DFT results

DFT (r2SCAN) predicts that the (011) surface plane of Na2S2O6·2H2O (space group #62) (H-terminated, with O beneath) has an energy of occupied surface states above the valence band maximum of 0.22 eV and a direction-averaged surface stress (tensile positive) of 0.3 N/m.

DFT (r2SCAN) gives the (001) surface plane of Ca1 O4 Ru1 (space group #60) (O-terminated, with O beneath) an outward relaxation of surface O atoms relative to the slab center of -0.20 Å.

r²SCAN+rVV10 with HSE06 band edges gives the H_{i} defect in Ag1 Ga1 Se4 Si1 (space group #82) (in the growth regime where the defect forms most readily) a formation energy at the VBM for charge state +1 of 0.46 eV, a formation energy at the VBM for charge state 0 of 2.55 eV and a formation energy at the VBM for charge state -1 of 3.32 eV.

r²SCAN+U predicts that Ba3NiRu2O9 (space group P63/mmc) has a mean atomic volume of 13.5 Å3/atom.

r²SCAN with HSE06 band edges predicts that the S_{N} defect in C1 N2 Zn1 (space group #122) (reservoirs: phases into which the host would decompose) (remark: further charges may be stable) has a formation energy with the Fermi level at midgap of 3.29 eV.

hybrid DFT (HSE06) gives the Mg_{Cu} defect in Cu2 Ga2 S3 Te1 (space group #5) (remark: further charges may be stable) a (+/-) CTL above the VBM of 1.66 eV and a (+/-) CTL below the CBM of 0.11 eV.

r²SCAN+rVV10 predicts that the (001) surface of Na2Ir(OH)6 (space group P-1) (ending in OH over Na, from the bulk band edges) has a CBM depth below vacuum of 2.67 eV.

DD-RSH-CAM predicts that the P_{In} defect in ordered InAs0.75P0.25 (space group #215) has a (2+/+) CTL above the VBM of 0.70 eV, a (2+/+) CTL below the CBM of 0.02 eV, a (+/0) CTL above the VBM of 0.71 eV and a (+/0) CTL below the CBM of 0.00 eV.

r²SCAN with HSE06 band edges predicts that the H_{i} defect in Cu10 S13 Te4 (space group #8) (in the growth regime where the defect forms most readily) has a formation energy with the Fermi level at midgap of 1.01 eV.

r²SCAN with HSE06 band edges predicts that the Va_{Cd} defect in chalcopyrite CdSiAs2 (remark: further charges may be stable) has a (-/2-) CTL above the VBM of 0.20 eV and a (-/2-) CTL below the CBM of 1.22 eV.

DFT (r2SCAN) gives the (001) surface plane of ordered Sn0.75Ge0.25O2 (space group #71) (terminated by 2 O, with Sn3GeO4 beneath) an energy of occupied surface states above the valence band maximum of 0.36 eV and a direction-averaged surface stress (tensile positive) of 0.9 N/m.

DFT (r2SCAN) predicts that the (011) surface plane of F22 Sr5 Zr3 (space group #18) (F-terminated, with 2 F, F and F beneath) has an E_surf of 0.49 J/m².

r²SCAN+rVV10 gives the (001) surface of SrLaCuSe3 (space group Cmcm) (ending in half a plane of SrCuSe over Se, from the bulk band edges) a valence band maximum below the vacuum level of 5.19 eV.

DFT (r2SCAN) gives the (101) surface of AgPd(SO4)2 (space group C2/m) (ending in 4 O over S) a direction-averaged surface stress (tensile positive) of 0.9 N/m.

hybrid DFT (HSE06) gives the (B_{Si} + H_{i}) complex in 3C-SiC (space group #216) a binding energy (p-type limit, EF = Ev, positive means attraction) of 1.89 eV, a binding energy (EF = Ev + Eg/2, positive means attraction) of 2.29 eV, a binding energy (n-type limit, EF = Ec, positive means attraction) of 1.32 eV and a binding energy (neutral pair from neutral constituents, positive means attraction) of 4.12 eV.

r²SCAN+rVV10 with HSE06 band edges gives the Ge_{As} defect in stibioclaudetite (SbAsO3) (remark: further charges may be stable) a (+/-) CTL above the VBM of 1.80 eV and a (+/-) CTL below the CBM of 2.69 eV.

r²SCAN+U gives the (100) surface plane of Cr1 K1 O7 V2 (space group #13) (terminated by a half layer of K, with O beneath) an outward relaxation of surface K atoms relative to the slab center of -0.45 Å.

DFT (r2SCAN) predicts that the (20-1) surface of Sc2Ti2N3 (space group C2/m) (ending in Sc over N) has an outward relaxation of surface Sc atoms relative to the slab center of -0.19 Å.

hybrid DFT (HSE06) predicts that the (N_{Si} + Ni_{i}) complex in Si (remark: shallow levels aren't counted) has a maximum stable defect charge q of 1 e.

DFT (r2SCAN) predicts that the (001) surface of AgBi3S5 (space group C2/m) (ending in half a plane of Ag over S) has a direction-averaged surface stress (tensile positive) of 0.0 N/m.

DFT (r2SCAN) predicts that the (111) surface plane of Ru3 W1 (space group #221) (Ru3 W1-terminated, with Ru3 W1 beneath) has a direction-averaged surface stress (tensile positive) of 2.0 N/m.

r²SCAN+rVV10 with HSE06 band edges predicts that the Hf_{Sm} defect in Br6 Na3 Sm1 (space group #148) (in the growth regime where the defect forms most readily) has a formation energy at the VBM for charge state +1 of -3.17 eV, a formation energy at the VBM for charge state 0 of 0.73 eV and a formation energy at the VBM for charge state -1 of 6.02 eV.

hybrid DFT (HSE06) predicts that the (100) surface plane of K2 Mo1 O3 S1 (space group #12) (K-terminated, with O beneath, from the bulk band edges) has a CBM depth below vacuum of 0.68 eV.

r²SCAN+rVV10 with HSE06 band edges gives Li on Zn's site in Mg2ZnTe3 (space group Cc) (remark: further charges may be stable) a zero-phonon transition energy for electron capture by the q = 0 defect of 2.47 eV.

DFT (r2SCAN) gives the (110) surface plane of Co4 Mg1 Tb1 (space group #216) (terminated by a half layer of Co, with TbMgCo2 beneath) (remark: 4f moments left out) an on-site magnetic moment μ of the outermost Co atoms of 1.99 μ_B.

r²SCAN+rVV10 predicts that the (010) surface plane of orpiment (As2S3) (S-terminated, with S and As beneath, from the bulk band edges) has a valence band maximum below the vacuum level of 5.98 eV.

r²SCAN with HSE06 band edges predicts that the Va_{O} defect in Ge2 K2 O7 Zr1 (space group #15) (4e site at (0, 0.14, 0.25), most favorable growth conditions for the defect) (remark: further charges may be stable) has a formation energy at the VBM for charge state +2 of -4.93 eV and a formation energy at the VBM for charge state 0 of 0.52 eV.

r²SCAN+rVV10 with HSE06 band edges predicts that Sb on Sn's site in SnSiSe3 (space group P21/c) (remark: further charges may be stable) has a zero-phonon line for hole capture in charge state -1 of 1.37 eV, a reorganisation energy λ for hole capture by a centre of charge -1 of 0.84 eV, an average vibrational quantum for hole capture by a center of charge -1 of 9 meV, a lower-bound estimate of the Huang–Rhys parameter S for hole trapping in charge state -1 of 90.5, a classical barrier for nonradiative hole capture in charge state -1 of 0.08 eV and a peak emission energy Eem for hole capture at charge -1 (if radiative) of 0.53 eV.

r²SCAN+U gives the (110) surface plane of La4 Li1 Ni1 O8 (space group #65) (terminated by a half layer of Li, with La beneath) an E_surf of 1.04 J/m².

DFT (r2SCAN) predicts that Ag1 Au2 F8 (space group #14) has a net magnetization of 0.09 μ_B/atom.

hybrid DFT (HSE06) predicts that N on O's site in Ca6HfO8 (space group Fm-3m) (site 24e at 0.22 0 0) has a (0/-) CTL above the VBM of 2.42 eV and a (0/-) CTL below the CBM of 3.43 eV.

DFT (r2SCAN) predicts that the (111) surface plane of delta-NiIn (terminated by a half layer of Ni, with In beneath) has a direction-averaged surface stress (tensile positive) of 3.0 N/m.